Calculated properties

- orthorhombic PtSi in Pnma, (001) surface, 5.9 Å film: PBEsol nearest-neighbor distance averaged over all atoms 2.439 Å, extent of the slab's atomic coordinates along the surface normal 4.884 Å, shortest interatomic distance 2.425 Å
- YNbO₄ (001) in No. 4, 5.3 Å thick film: PBEsol nearest-neighbor distance averaged over all atoms 2.012 Å, extent of the slab's atomic coordinates along the surface normal 4.285 Å, shortest interatomic distance 1.939 Å
- MgZn4S5 in I-4, (100) surface, 17.1 Å film: PBEsol nearest-neighbor distance averaged over all atoms 2.276 Å, extent of the slab's atomic coordinates along the surface normal 16.87 Å, shortest interatomic distance 2.123 Å
- AuPdZn₂ (110) in No. 225, 8.8 Å thick film: PBE nearest-neighbor distance averaged over all atoms 2.649 Å, extent of the slab's atomic coordinates along the surface normal 6.720 Å, shortest interatomic distance 2.581 Å
- AgPb in Pm-3m, (110) surface, 7.8 Å film: PBE nearest-neighbor distance averaged over all atoms 3.122 Å, extent of the slab's atomic coordinates along the surface normal 5.310 Å, shortest interatomic distance 3.069 Å
- WTe2 in Pmn21, sheet, 2 layers: PBE+D3(BJ) nearest-neighbor distance averaged over all atoms 2.748 Å, thickness excluding van der Waals radii 11.06 Å, avg. interlayer spacing 6.875 Å
- TiWRh2 in P4/mmm, (110) surface, 3.9 Å film: PBEsol nearest-neighbor distance averaged over all atoms 2.516 Å, extent of the slab's atomic coordinates along the surface normal 2.374 Å, shortest interatomic distance 2.488 Å
- B1 ZrN (001), 15.9 Å thick film: r2SCAN nearest-neighbor distance averaged over all atoms 2.248 Å, extent of the slab's atomic coordinates along the surface normal 13.84 Å, shortest interatomic distance 2.153 Å
- Sc2O3 in P-3m1, (0001) surface, 16.6 Å film: PBEsol nearest-neighbor distance averaged over all atoms 2.098 Å, extent of the slab's atomic coordinates along the surface normal 15.15 Å, shortest interatomic distance 2.021 Å
- Cd (111) in No. 225, 17.7 Å thick film: PBEsol nearest-neighbor distance averaged over all atoms 3.070 Å, extent of the slab's atomic coordinates along the surface normal 15.19 Å, shortest interatomic distance 3.055 Å
- CeNiAs in P63/mmc, (11-20) surface, 4.0 Å film: PBEsol nearest-neighbor distance averaged over all atoms 2.462 Å, extent of the slab's atomic coordinates along the surface normal 2.497 Å, shortest interatomic distance 2.336 Å
- Sr2ZrTiO6 in I4/m, (100) surface, 11.2 Å film: PBEsol nearest-neighbor distance averaged over all atoms 2.043 Å, extent of the slab's atomic coordinates along the surface normal 10.40 Å, shortest interatomic distance 1.767 Å
- α-LiAlO₂ (112̄0), 7.1 Å thick film: PBE nearest-neighbor distance averaged over all atoms 1.880 Å, extent of the slab's atomic coordinates along the surface normal 5.667 Å, shortest interatomic distance 1.775 Å
- D019 NbCo₃ (0001), 4.1 Å thick film: PBE nearest-neighbor distance averaged over all atoms 2.439 Å, extent of the slab's atomic coordinates along the surface normal 1.978 Å, shortest interatomic distance 2.439 Å
- chalcopyrite CuGaS2 in I-42d, (110) surface, 7.6 Å film: PBE nearest-neighbor distance averaged over all atoms 2.252 Å, extent of the slab's atomic coordinates along the surface normal 6.341 Å, shortest interatomic distance 2.194 Å
- WMo (010) in No. 67, 6.7 Å thick film: PBEsol nearest-neighbor distance averaged over all atoms 2.656 Å, extent of the slab's atomic coordinates along the surface normal 4.309 Å, shortest interatomic distance 2.648 Å
- beta-LiPb in Pm-3m, (110) surface, 12.6 Å film: PBE nearest-neighbor distance averaged over all atoms 3.056 Å, extent of the slab's atomic coordinates along the surface normal 10.11 Å, shortest interatomic distance 3.035 Å
- SrGaAl2As in P3m1, (11-20) surface, 8.5 Å film: r2SCAN nearest-neighbor distance averaged over all atoms 2.647 Å, extent of the slab's atomic coordinates along the surface normal 6.941 Å, shortest interatomic distance 2.488 Å
- TiGaSb (100) in No. 43, 3.9 Å thick film: PBEsol nearest-neighbor distance averaged over all atoms 2.608 Å, extent of the slab's atomic coordinates along the surface normal 3.299 Å, shortest interatomic distance 2.488 Å
- AgLiS (100) in No. 63, 9.0 Å thick film: LDA nearest-neighbor distance averaged over all atoms 2.346 Å, extent of the slab's atomic coordinates along the surface normal 7.130 Å, shortest interatomic distance 2.321 Å
- Cd5SSe2Te2 in R3m, (11-20) surface, 4.5 Å film: PBE nearest-neighbor distance averaged over all atoms 2.612 Å, extent of the slab's atomic coordinates along the surface normal 3.084 Å, shortest interatomic distance 2.488 Å
- LiMnAsO4 in I-4, (100) surface, 7.5 Å film: PBE nearest-neighbor distance averaged over all atoms 1.784 Å, extent of the slab's atomic coordinates along the surface normal 6.993 Å, shortest interatomic distance 1.677 Å
- PbSnS₂ in No. 38, isolated sheet, 3 layers thick: r2SCAN+rVV10 nearest-neighbor distance averaged over all atoms 2.615 Å, thickness excluding van der Waals radii 14.58 Å, avg. interlayer spacing 5.849 Å
- MnFePdNi (110) in No. 99, 5.7 Å thick film: PBEsol nearest-neighbor distance averaged over all atoms 2.468 Å, extent of the slab's atomic coordinates along the surface normal 4.161 Å, shortest interatomic distance 2.383 Å